Q: What does DFT (PBE) give for the (100) surface of tetragonal GeSi<sub>2</sub> [I-4m2, No. 119] (7.9 Å thick hydrogen-passivated film)?
A: The electron affinity is 3.46 eV.

Q: What does vdW-DF-cx give for a sheet of vulcanite (CuTe) [Pmmn] (1 layer)?
A: The density of states within about 0.2 eV of the Fermi level is 0.313 states/eV per atom.

Q: What does PW91 give for the (11-20) surface of 6R-CaSi<sub>2</sub> [R-3m, No. 166] (7.7 Å thick film) (remark: doubtful: it includes the strain energy of another functional's geometry)?
A: The surface energy is 0.89 J/m².

Q: What does PBE+D3(BJ) give for the (100) surface of monoclinic MgSiO<sub>3</sub> [C2/m, No. 12] (12.6 Å thick film)?
A: The electron affinity is 3.25 eV.